First-principles data

| Formula | Space group | Case | Theory | Work function [eV] |
|---|---|---|---|---|
| (10$\bar{1}$2)-oriented CoMn$_2$N$_3$ surface | P$\bar{3}$m1, no. 164 | - | DFT-r2SCAN | 3.97 |
| CaNbN₂ | R3̄m, #166 | (101̄4) face | DFT-r2SCAN | 2.13 |
| (310)-oriented TlBi surface | Pm$\bar{3}$m, no. 221 | - | DFT-r2SCAN | 3.81 |
| RuAlB | Cmcm | (150) surface | DFT-r2SCAN | 4.82 |
| (116)-oriented LaCu$_2$Ga$_8$ surface | I4/mmm, no. 139 | - | DFT-r2SCAN | 4.37 |
| (101)-oriented ZrNbAl$_6$ surface | P4/mmm, no. 123 | - | DFT-r2SCAN | 4.37 |
| (210)-oriented NiSnSe surface | P2$_1$3, no. 198 | spin polarisation off | r²SCAN+rVV10 | 4.79 |
| (111)-oriented Ti$_4$N$_3$ surface | P2/c, no. 13 | - | DFT-r2SCAN | 3.01 |
| (110)-oriented Tb$_2$InGe$_2$ surface | P4/mbm, no. 127 | - | DFT-r2SCAN | 3.54 |
| (311)-oriented VNiBe$_2$ surface | Fm$\bar{3}$m, no. 225 | - | DFT-PBEsol | 4.42 |
| MgPdAs | I4/mmm | (112) surface | DFT-PBEsol | 4.48 |
| (211)-oriented Sc$_2$CdZn surface | Fm$\bar{3}$m, no. 225 | - | DFT-r2SCAN | 3.65 |